Calculated properties

Compound	Symmetry	Theory	Result
Ni₂ReTi₃	P4/mmm, No. 123	optB88-vdW	volume 14.1 Å³/atom
MgHg2ZnSe4	R3m	r²SCAN+D3(BJ)-ATM	volume 26.6 Å³/atom
fluorite-type Al₂Cu	Fm-3m, No. 225	r²SCAN	density of states within about 0.4 eV of the Fermi level 0.274 states/eV per atom; highest zone-centre vibration of the computed cell 328.2 cm⁻¹
Sn₄Au₄La₂SrBa	C2/m, No. 12	WC	energy of formation -0.79 eV/atom